Calculated properties

When NaMnAs (P4/nmm) is calculated with LDA+U, the magnetic moment is 0.00 μB/atom. When Ag2Fe6GdSn4 (P6/mmm) is calculated with PBE+U, the magnetic moment is 0.46 μB/atom. When Co3GeS2Sn (R-3m) (moments aligned ferromagnetically) is calculated with HSE06, the magnetic moment is 0.14 μB/atom. When CoNiPt2 (Cmmm) ((010)-plane biaxial strain: +2%) is calculated with PBEsol, the magnetic moment is 0.89 μB/atom.